Cr₇Ge (space group No. 123), middle one of the dopant pairs by r2SCAN+SOC (remark: doubtful) → density of states within about 0.4 eV of the Fermi level 0.402 states/eV per atom, net spin moment of the cell 4.159 μB, largest spin moment on one atom 2.283 μB, largest orbital moment on one atom, in size 0.009 μB
Ba₂Pd₆SiAs (space group No. 166), neutral vacant Ba site, 30-atom host supercell, chemical potentials taken from the elemental phases by SCAN+rVV10 (remark: doubtful: it includes the strain energy of another functional's geometry) → formation energy 3.92 eV
MgY₂Ag, film, in (110) orientation,, film thickness ~10 Å by PBEsol → work function 3.61 eV
Rh4Ni (space group Immm), (001) surface, 19.7 Å film by MS0 (remark: doubtful: it includes the strain energy of another functional's geometry) → surface energy 2.76 J/m²
KAgC₂ (space group No. 123), neutral K self-interstitial, 32-atom host supercell, chemical potentials taken from the elemental phases by PBEsol → formation energy -0.13 eV
CsRbSr₂Cl₆ (space group No. 65) by TPSS → volume 36.2 Å³ per atom
CoNi₄Cu₅ (space group No. 12) by WC → computed band gap 0.00 eV
protactinium tetrachloride (space group No. 141), (001) face, thickness t = 13.1 Å by PET-OMat-S (machine-learned potential) → surface energy 0.06 J/m²
Cs₂AgAuTe₂ (space group No. 187), Sr atom occupying a Cs lattice site, substituted fraction x = 1/8 by r2SCAN → substitution energy 0.27 eV
Ta3Mo (space group C2/m) by r2SCAN → computed band gap 0.00 eV
Ga4NP3 (space group P3m1), (11-20) surface, 3.7 Å film by r2SCAN → computed smallest direct gap 2.688 eV
Pt₅NiCu₆ (space group No. 71) by r2SCAN → density of states within about 0.4 eV of the Fermi level 1.119 states/eV per atom
MgCdS2 (space group Cm), (010) surface, 10.2 Å film by revTPSS → electron affinity 3.65 eV
BaSr₂Zr₂PbO₉ (space group No. 156) by PBEsol → volume 14.6 Å³ per atom
Pt5Ni, (010) film, about 12 Å thick, with Pd for the outermost Pt by vdW-DF2 → work function 5.45 eV
YGeS (space group No. 129), (101) face, thickness t = 10.3 Å by LDA (remark: doubtful) → work function 4.39 eV
Mn5Si3-type pentatitanium trisilicide, Bi atom occupying a Ti lattice site (8-fold site), substituted fraction x = 1/30 by r2SCAN+SOC → density of states within about 0.4 eV of the Fermi level 0.687 states/eV per atom
Hf₃Zr₃GaBi₂ (space group No. 189), neutral vacant Zr site, supercell size: 27 atoms by PBEsol → density of states within about 0.4 eV of the Fermi level 0.607 states/eV per atom
SrCa3Pd4P4 (space group Pmm2) by HISS → computed band gap 0.00 eV
CaAgAl₆ (space group No. 123), neutral Al-on-Ca antisite, supercell size: 32 atoms by WC → density of states within about 0.4 eV of the Fermi level 0.289 states/eV per atom
La₂Mg₅Si₃ (space group No. 99) by PBEsol → volume 22.2 Å³ per atom
LaIrGe (space group P213), (001) surface, 12.9 Å film by r2SCAN → computed band gap 0.00 eV; vs lab value: bulk LaIrGe (tI12 (LaPtSi), I41md): band gap 0 eV (a metal, no gap)
V₄AlGa₅ (space group No. 1) by PET-MAD-S 1.6 (machine-learned potential) → volume 14.3 Å³ per atom
La₂SbSe (space group No. 123), neutral vacant La site (next to 4 Sb and 2 Se), 32-atom host supercell, chemical potentials taken from the elemental phases by PBEsol → formation energy 3.46 eV